Calculated properties

formula; symmetry; case; theory; result
Sr₂AuBiO₆; C2/m, #12; -; DFT-LDA; volume per atom 14.6 Å^3/atom
Hf₆ZnAg₅; Cmm2, #35; -; PET-OMat-S (machine-learned potential); "G_Hill 54.44 GPa; Hill Young's modulus E_H 140.5 GPa; VRH Poisson's ratio 0.290; polycrystalline P-wave velocity 3.931 km s⁻¹; transverse wave speed c_T in a polycrystalline solid 2.137 km s⁻¹; Debye temperature from elastic constants 263.9 K"
Zr₂Ir₃Cd₂; R3̄m, #166; +2.4% [11̄00] uniaxial strain, lateral dimensions fixed; rMS-RPBEl; electronic density of states near the Fermi level (within about 0.2 eV) 0.512 states/eV per atom
Pd₂CuSn₄; R3̄m, #166; +5.4% shear deformation between [0001] and [11̄00]; r²SCAN; "average nearest-neighbor distance 2.655 angstrom; shortest Pd–neighbor distance in the first coordination shell 2.596 angstrom; distance from palladium to the furthest atom in its first coordination sphere 2.861 angstrom"
KBa2BiO; P4/mmm; on the lattice of KBa2SbO; mTASK; theoretical energy band gap 1.48 eV
Pt₂CoAl₃; P4/mmm, #123; +1.5% strain applied along the [110] axis; r²SCAN; volume per atom 13.4 Å^3/atom
CuGa₃Sb₂Te₂; P4̄m2, #115; -; GGA-PBEsol; "G_Hill 27.48 GPa; Hill Young's modulus E_H 70.33 GPa; elastic stiffness constant C11 93.79 GPa; elastic stiffness constant C12 24.49 GPa; elastic stiffness constant C13 41.09 GPa; elastic stiffness constant C33 77.18 GPa"
WV₃C₄; P6̄m2, #187; -; GGA-PBEsol; "wavenumber of the lowest-lying optical phonon at the Brillouin zone centre (negative if imaginary) 181.3 cm⁻¹; phonon-limited basal-plane resistivity at room temperature 44.08 micro-ohm cm; c-axis resistivity due to electron-phonon scattering at room temperature 56.40 micro-ohm cm; e-ph coupling constant 0.994; electron mean free path at room temperature 1.704 nm"
AgGa₂AsTe₂; I4̄m2, #119; -; HSE; theoretical energy band gap 0.65 eV
BaSnF6; R-3m; +1% uniaxial strain along [11-20]; PBEsol+D3; "strain energy E_s 0.349 meV/atom; uniaxial tensile stress (negative in compression) 0.702 GPa"
MgCd₂S₂Te; Imm2, #44; -; r²SCAN; volume per atom 27.6 Å^3/atom
CdHg₅Se₂Te₄; Cm, #8; at a pressure of 1 GPa; r²SCAN; theoretical energy band gap 0.00 eV
LaAg₅; P6/mmm, #191; -; r²SCAN; "electronic density of states near the Fermi level (within about 0.2 eV) 0.596 states/eV per atom; orientationally averaged unscreened plasma frequency 4.697 eV; in-plane Drude plasma frequency 3.566 eV; ω_p ∥ c 6.384 eV; product of resistivity and electron mean free path, averaged over directions 14.80 10⁻¹⁶ Ω m²; ρλ perpendicular to the c-axis 23.28 10⁻¹⁶ Ω m²"
ordered SnS₀.₂Se₀.₈; I4/mmm, #139; -; LC-ωPBE; volume per atom 27.2 Å^3/atom
TiCu₂; Cmcm, #63; -; SevenNet-l3i5 (machine-learned potential); volume per atom 13.3 Å^3/atom
MoGe; P213; -; LAK; electronic density of states near the Fermi level (within about 0.2 eV) 0.687 states/eV per atom